Computed values

compound & symmetry & case & theory & remark & result \\
\hline
TiAl$_3$ & I4/mmm & one O atom captured by the Al monovacancy, the lowest of the inequivalent Al sites, O next to 2 Al and 2 Ti, including the vacancy's formation, O taken from H2O with release of H2, removed Al referred to the pure element & r2SCAN+rVV10 on rescaled r2SCAN geometries & not checked against measurements & solution energy without ZPE correction 1.38 eV; solution energy including r2SCAN zero-point energy 1.15 eV \\
a-HfO$_2$ & - & one N2 molecule, at one cell's lowest site, centred 2.47 Å from the nearest atom of the undisturbed glass, closest contact N to O 2.50 Å & r2SCAN on r2SCAN+rVV10 geometries & not checked against measurements; a learned potential made the glass; for the intact gas, which may also react with the glass & incorporation energy E$_{inc}$ (free-gas reference, negative means bound) 0.88 eV \\
Hf & P6$_3$/mmc & substitutional Ru impurity & optB86b-vdW on r2SCAN geometries & not checked against measurements & E$_{sol}$(Ru) vs. bulk Ru 0.08 eV \\
an extra Mg atom in organosilicate glass (SiCOH) with one methyl group to each Si & - & charge +1, Fermi level at mid-gap, mean over cells' lowest sites & DD-PBE0 on r2SCAN geometries & not checked against measurements; the glass is a bond-switching model & solution energy relative to an isolated Mg atom -0.87 eV \\
a-Si$_2$N$_2$O & - & one He atom, at one cell's lowest site, centred 2.48 Å from the nearest atom of the undisturbed glass, closest contact He to O 2.50 Å & r2SCAN+rVV10 & not checked against measurements; a learned potential made the glass & incorporation energy E$_{inc}$ (free-gas reference, negative means bound) 0.08 eV; E$_{sol}$(with ZPE) − E$_{sol}$(without ZPE) 0.04 eV \\
amorphous silicon oxycarbide with 9% C and no H (modelled as Si42C10O64) & - & one He atom, at one cell's lowest site, centred 2.97 Å from the nearest atom of the undisturbed glass, closest contacts He to O 2.98 Å and He to O 3.07 Å & PBE0-D3(BJ) on r2SCAN+rVV10 geometries & not checked against measurements; the glass is a bond-switching model & incorporation energy E$_{inc}$ (free-gas reference, negative means bound) -0.05 eV \\
RhAl & Pm$\bar{3}$m & C interstitial, most stable site, C next to 2 Al and 4 Rh, C taken from diamond & DFT (r2SCAN) & not checked against measurements & solution energy without ZPE correction 4.49 eV \\
Ti$_5$Si$_3$ & P6$_3$/mcm & Mo dopant on a Ti site, the lowest of the inequivalent sites, rich limits set by the pure elements or spontaneous vacancies, ignoring other compounds & optB86b-vdW on r2SCAN geometries & not checked against measurements & solution energy of Mo under Ti-rich conditions, relative to bulk Mo 0.21 eV; solution energy of Mo under Si-rich conditions, relative to bulk Mo -1.03 eV \\
Ta$_2$C & P$\bar{3}$m1 & Ru dopant on a C site, rich limits set by the pure elements or spontaneous vacancies, ignoring other compounds & DFT (r2SCAN) & not checked against measurements & solution energy of Ru under Ta-rich conditions, relative to bulk Ru 5.02 eV; solution energy of Ru under C-rich conditions, relative to bulk Ru 7.21 eV \\
hydrogenated amorphous carbon (a-C:H) with 36% H (modelled as C96H54) & - & one Xe atom, at one cell's lowest site, centred 2.62 Å from the nearest atom of the undisturbed glass, closest contact Xe to H 2.72 Å & r2SCAN+rVV10 & not checked against measurements; the glass is a bond-switching model & incorporation energy E$_{inc}$ (free-gas reference, negative means bound) -0.22 eV; E$_{sol}$(with ZPE) − E$_{sol}$(without ZPE) 0.01 eV \\
ZrN & Fm$\bar{3}$m & one C atom captured by the N monovacancy, C next to 6 Zr, including the vacancy's formation, C taken from diamond, removed N referred to the pure element & r2SCAN+rVV10 on rescaled r2SCAN geometries & not checked against measurements & solution energy without ZPE correction 1.55 eV \\
amorphous ZrO$_2$ with one added K atom & - & charge +1, Fermi level at mid-gap, mean over cells' lowest sites & r2SCAN+rVV10 on r2SCAN geometries & not checked against measurements; a learned potential made the glass & insertion energy relative to bulk K -1.72 eV; solution energy relative to an isolated K atom -2.63 eV \\
amorphous TiO$_2$ with one added Co atom & - & charge +3, Fermi level at mid-gap, mean over cells' lowest sites & DD-PBE0 on r2SCAN geometries & not checked against measurements; a learned potential made the glass & solution energy relative to an isolated Co atom -5.55 eV \\
Ru atom added to borophosphosilicate glass (3 B : 2 P : 14 Si) & - & charge +2, Fermi level at mid-gap, mean over cells' lowest sites & DD-PBE0 on r2SCAN geometries & not checked against measurements; the glass is a bond-switching model & solution energy relative to an isolated Ru atom -1.95 eV \\
amorphous Ta2O5 & - & one N2 molecule, at one cell's lowest site, centred 2.61 Å from the nearest atom of the undisturbed glass, closest contact N to O 2.59 Å & r2SCAN on r2SCAN+rVV10 geometries & not checked against measurements; a learned potential made the glass & incorporation energy E$_{inc}$ (free-gas reference, negative means bound) 0.23 eV \\
Cu & Fm$\bar{3}$m & H interstitial, most stable site, H next to 6 Cu, H taken from H2 gas & DFT (r2SCAN) & - & solution energy without ZPE correction 0.45 eV; ZPE-corrected solution energy 0.45 eV \\
AuAl2 & Fm-3m & C trapped at a vacancy of Au, C next to 6 Al, including the vacancy's formation, C taken from CH4 with release of H2, removed Au referred to the pure element & DFT (r2SCAN) & not checked against measurements & solution energy without ZPE correction 4.93 eV; ZPE-corrected solution energy 4.31 eV \\
amorphous W$_2$N with one added W atom & - & relaxed from the largest voids, mean over sites & DFT (r2SCAN) & not checked against measurements; a learned potential made the glass; the glass settled further at some sites & insertion energy relative to bulk W 0.58 eV \\
amorphous LaAlO$_3$ with one added Mg atom & - & charge +2, Fermi level at mid-gap, mean over cells' lowest sites & DD-PBE0 on r2SCAN geometries & not checked against measurements; a learned potential made the glass & solution energy relative to an isolated Mg atom -4.67 eV \\
CuAl$_2$ & I4/mcm & Ge dopant on a Cu site, rich limits set by the pure elements or spontaneous vacancies, ignoring other compounds & optB86b-vdW on r2SCAN geometries & not checked against measurements & solution energy of Ge under Cu-rich conditions, relative to bulk Ge 0.99 eV; solution energy of Ge under Al-rich conditions, relative to bulk Ge 0.51 eV \\
methyl-terminated OSG (SiCOH) with Me/Si ≈ 0.67 (Si$_{27}$C$_{18}$O$_{45}$H$_{54}$ cell) & - & one CH4 molecule, at one cell's lowest site, centred 1.04 Å from the nearest atom of the undisturbed glass, closest contact H to H 2.46 Å & r2SCAN+rVV10 & not checked against measurements; the glass is a bond-switching model & incorporation energy E$_{inc}$ (free-gas reference, negative means bound) -0.26 eV; E$_{sol}$(with ZPE) − E$_{sol}$(without ZPE) 0.05 eV \\
WN & Pm$\bar{3}$m & Ag dopant on a W site, rich limits set by the pure elements or spontaneous vacancies, ignoring other compounds & DFT (r2SCAN) & not checked against measurements & solution energy of Ag under W-rich conditions, relative to bulk Ag 4.65 eV; solution energy of Ag under N-rich conditions, relative to bulk Ag 3.69 eV \\
TaN & P$\bar{6}$m2 & one O atom captured by the Ta monovacancy, O next to 2 Ta and 4 N, including the vacancy's formation, O taken from H2O with release of H2, removed Ta referred to the pure element & RPBE on rescaled r2SCAN geometries & not checked against measurements & solution energy without ZPE correction 4.83 eV; solution energy including r2SCAN zero-point energy 4.65 eV \\
W$_2$C & P$\bar{3}$1m & Mo interstitial & optB86b-vdW on r2SCAN geometries & not checked against measurements & E$_{sol}$(Mo) vs. bulk Mo 5.62 eV \\